Computed values

rev-vdW-DF2 run on α-cristobalite SiO2(101) slab bearing 4.9 single silanols (≡Si-OH) per square nanometer of surface, band of the antisymmetric C-H stretch of CH3 bonded to N (the highest in wavenumber of 3 such; 3 modes per cell) at the reacting site after the step Hf-O-H* + SiH(NMe2)3 → Hf-O-SiH(NMe2)2* + HNMe2 (earlier: HfCl4 binds at O-H and loses Cl as HCl, then H2O replaces the grafted group's Cl with OH, releasing HCl (three times)), 1.6 nm² supercell (remark: the product may have lower forms) finished: mean bond distance of the stretching bonds = 1.099 Å